[HSE06] cubic Li6GeO4Br2 in F-43m: calculated VBM–CBM gap = 5.79 eV
[r2SCAN+rVV10] Rb2AgBrCl6 in I4/mmm: calculated VBM–CBM gap = 0.38 eV